{"formula": "LiSi2As3", "sg": "Cmc2_1", "xc": "DFT (r2SCAN)", "calculated direct gap E_g^dir [eV]": 1.72}